Simulation summary

intermetallic Ti5AlPb2 (space group I4/mcm, tetragonal) by EV93 -> density of states within about 0.4 eV of the Fermi level 1.113 states/eV per atom
intermetallic NbRu4CuAl4 (space group Amm2, orthorhombic), neutral aluminum antisite on the ruthenium site (next to 4 Al, 4 Nb and 6 Ru), 40-atom cell by HSE06 -> density of states within about 0.4 eV of the Fermi level 0.237 states/eV per atom